First-principles data

We ran HISS on a Si dangling bond (backed by two Si and one Ge) with N in place of the Si near the interface of SiO2 on Si0.75Ge0.25(110) strained to Si (0.9 Å into the Si0.75Ge0.25 from interface 2) (remark: one site in one model; not checked against measurements) and found that its passivation reaction energy (negative if exothermic) exchanging atoms with N2 molecules and Si (Fermi level at mid-gap of Si0.75Ge0.25) is -1.49 eV.